Computed values

α-cristobalite SiO2(101) with 4.9 single Si-OH groups per nm², reaction O-Sb(OEt)2* + H2S → O-Sb(OEt)(SH)* + EtOH (co-reactant's ligand exchange; following O-H* + Sb(OEt)3 → O-Sb(OEt)2* + EtOH; the grafted Sb is bonded to one O of the surface), 1.63 nm² simulation cell by HSE06-D3(BJ)//r2SCAN+rVV10 (remark: not checked against measurements) => adsorption energy of the reactant before it reacts (negative values mean binding) -0.47 eV, overall reaction energy, from separated reactants to separated products -0.07 eV, reaction energy ΔE, separated reactants → adsorbed products (before desorption) -0.11 eV, E_des (product) 0.05 eV